Formula  System  Functional  Remark  Energy to desorb the etch product [eV]
GaF3 (01-12) facet at its site of sixfold coordination  reaction Ga(NMe2)* + 2 F* → Ga vacancy + GaF2(NMe2)(g) at a top Ga atom (originally bonded to 6 F), 2.01 nm² cell  r2SCAN+rVV10  not checked against measurements; a state may be metastable  4.70